In substituting for Si in MnFe2Si (space group Fm-3m) (1 in 8) was studied in r2SCAN+rVV10 (remark: doubtful: the run may have ended in a false, metastable or unconverged electronic or spin state), where its density of states within about 0.4 eV of the Fermi level equals 0.940 states/eV per atom, its spin polarisation near the Fermi level equals -26.64 %, its net spin moment of the cell equals 48.37 μB and its largest spin moment on one atom equals 2.618 μB. Fe13Ge3 (space group Pm-3m) was studied in GGA-PBEsol, where its density of states within about 0.4 eV of the Fermi level equals 0.974 states/eV per atom, its spin polarisation near the Fermi level equals -1.04 % and its largest spin moment on one atom equals 2.478 μB. A neutral C monovacancy (next to 5 Hf and 1 Nb) in NbHf3C4 (space group Cmmm) (32-atom host supercell) was studied in HSE, where its density of states within about 0.4 eV of the Fermi level equals 0.178 states/eV per atom. NbW2Ge2Si4 (space group Fmm2) was studied in LDA, where its density of states within about 0.4 eV of the Fermi level equals 0.269 states/eV per atom. Within optB86b-vdW, a neutral Ir monovacancy (next to 12 Ir) in Ir7V (space group Fm-3m) (32-atom host supercell) is found to have a density of states within about 0.4 eV of the Fermi level of 0.835 states/eV per atom. Within GGA-PBEsol, SnTiMg2 (space group P4/mmm) is found to have a density of states within about 0.4 eV of the Fermi level of 0.658 states/eV per atom. Within HSE, a Pt atom occupying a Co lattice site (site 2 of 6) in PdCo6 (space group P-3m1) (8.33% Pt-doped) is found to have a density of states within about 0.4 eV of the Fermi level of 0.259 states/eV per atom, a spin polarisation near the Fermi level of -12.88 %, a net spin moment of the cell of 23.48 μB and a largest spin moment on one atom of 2.352 μB. Within r²SCAN, a neutral Si vacancy (5-fold site) in La2Ni4GeSi3 (space group P-4m2) (30-atom cell) is found to have a density of states within about 0.4 eV of the Fermi level of 0.563 states/eV per atom. A neutral Ru-on-Bi antisite in Bi2RuZr6 (space group P31m) (27-atom host supercell) was studied in HSEsol, where its density of states within about 0.4 eV of the Fermi level equals 0.731 states/eV per atom. Zn8Pt (space group I4/mmm) was studied in r²SCAN, where its density of states within about 0.4 eV of the Fermi level equals 0.242 states/eV per atom. A neutral Ge-on-Mn antisite in orthorhombic MnNiGe (space group Pnma) (24-atom cell) was studied in HSE, where its density of states within about 0.4 eV of the Fermi level equals 0.315 states/eV per atom, its spin polarisation near the Fermi level equals -5.06 %, its net spin moment of the cell equals 25.43 μB and its largest spin moment on one atom equals 4.021 μB. Within AM05, Si substituting for C (next to 6 Hf) in Hf2Ta4C5 (space group C2/m) (1 in 15) is found to have a density of states within about 0.4 eV of the Fermi level of 0.340 states/eV per atom. Within r²SCAN, a neutral Cu monovacancy in CuAg7 (space group Cmmm) (32-atom host supercell) is found to have a density of states within about 0.4 eV of the Fermi level of 0.250 states/eV per atom. Within r2SCAN+SOC, a neutral Ti monovacancy in TiLaSb2 (space group P4/nmm) (32-atom host supercell) is found to have a density of states within about 0.4 eV of the Fermi level of 0.714 states/eV per atom. Within GGA-PBEsol, a neutral Nb monovacancy (site 2 of 5) in MoNb11 (space group C2/m) (36-atom host supercell) is found to have a density of states within about 0.4 eV of the Fermi level of 1.279 states/eV per atom. A neutral Mg-on-La antisite in AgLaMg2 (space group F-43m) (64-atom host supercell) was studied in HSE, where its density of states within about 0.4 eV of the Fermi level equals 0.568 states/eV per atom. Within TASK, a Ti atom occupying a Ta lattice site (site 2 of 2) in NbTa2HfC4 (space group Pmm2) (1 out of 8) is found to have a density of states within about 0.4 eV of the Fermi level of 0.288 states/eV per atom. Within MS-B86bl, a Ta atom occupying a Zr lattice site in Al3Zr2Hf2 (space group P6/mmm) (1 out of 12) is found to have a density of states within about 0.4 eV of the Fermi level of 0.561 states/eV per atom. A neutral Ni monovacancy (next to 8 Ni, 2 Ta and 2 Zn) in ZnNi6Ta (space group P4/mmm) (32-atom host supercell) was studied in WC, where its density of states within about 0.4 eV of the Fermi level equals 0.848 states/eV per atom. AgRh2Y5 (space group Fmmm) was studied in vdW-DF3-opt1, where its density of states within about 0.4 eV of the Fermi level equals 0.933 states/eV per atom. Within rVV10, Ni4PdW (space group F-43m) is found to have a density of states within about 0.4 eV of the Fermi level of 0.904 states/eV per atom. Al6Ga4PdAgLi6 (space group P-62m) was studied in AM05, where its density of states within about 0.4 eV of the Fermi level equals 0.288 states/eV per atom. A neutral Cu vacancy (site 2 of 2) in Pd2Cu3 (space group C2/m) (30-atom cell) was studied in SG4, where its density of states within about 0.4 eV of the Fermi level equals 0.490 states/eV per atom. A neutral O interstitial in Ti8C4N3O (space group R-3m) (32-atom host supercell) was studied in r²SCAN, where its density of states within about 0.4 eV of the Fermi level equals 0.320 states/eV per atom.